DFT results

At the RPBE level, a lone Al adatom at a square-microfaceted A step on Co(0001) (remark: the same calculation in r2SCAN+rVV10 missed its lab check on barriers) shows a hopping barrier on the upper terrace of 0.033 eV, a hopping barrier along the step's foot of 0.312 eV, a barrier for descending the step by a hop, from its upper edge of 0.503 eV, a Ehrlich-Schwoebel barrier by a hop (descent saddle less terrace saddle) of 0.497 eV, a barrier for descending the step by exchange, from its upper edge of 0.406 eV and a Ehrlich-Schwoebel barrier by exchange (descent saddle less terrace saddle) of 0.401 eV.